Task: estimate the DFT (r2SCAN) result for trigonal CsFeIO6 (P312, trigonal).
Answer: cesium electric field gradient (Vzz) -16.3 ×10²¹ V/m², asymmetry parameter η of the Cs EFG tensor 0.01, absolute value of the nuclear quadrupole coupling constant of cesium 1.35 MHz, highest-frequency Cs NQR line 0.289 MHz, iron electric field gradient (Vzz) -14.1 ×10²¹ V/m² and asymmetry parameter η of the Fe EFG tensor 0.05

Task: estimate the DFT (r2SCAN) result for Y3PdAl5 (P-62m) (remark: metallic, and in good metals electrons carry most of the heat).
Answer: electronic thermal conductivity from the Wiedemann–Franz law at 300 K 31 W m-1 K-1, ratio of bulk modulus to shear modulus 1.37, longitudinal elastic wave velocity (vl) 6.21 km s⁻¹, transverse speed of sound 3.78 km s⁻¹, average sound velocity 4.18 km s⁻¹, characteristic Debye temperature Θ 453 K and minimum lattice contribution to the thermal conductivity 1.0 W m-1 K-1